{"formula": "Li4Cs2PSb", "sg": "Pmm2", "xc": "PBEsol+D3(BJ)+SOC", "average volume per atom [Å3/atom]": 25.5}
{"formula": "RbCs3S2", "sg": "P-4m2", "case": "under an applied pressure of 0.5 GPa", "xc": "HSE06", "average volume per atom [Å3/atom]": 42.6}
{"formula": "Mo4WNb", "sg": "P3m1", "xc": "BEEF-vdW", "average volume per atom [Å3/atom]": 16.3}
{"formula": "ZnCd3S2Se2", "sg": "Cm", "xc": "HSE06", "average volume per atom [Å3/atom]": 25.7}
{"formula": "Ni6VTiSc4", "sg": "C2/m", "xc": "PET-OMAD-S (machine-learned potential)", "average volume per atom [Å3/atom]": 14.4}
{"formula": "In4Se3S", "sg": "R3m", "case": "+2% biaxial strain in the (0001) plane", "xc": "HSE06+D3(BJ)", "average volume per atom [Å3/atom]": 28.1}
{"formula": "GeSn2", "sg": "P3m1", "case": "uniaxial strain ε = +4.5% along [0001]", "xc": "HSE06", "average volume per atom [Å3/atom]": 31.9}
{"formula": "ScAg3As2O8", "sg": "C2/m", "xc": "r²SCAN", "average volume per atom [Å3/atom]": 13.3}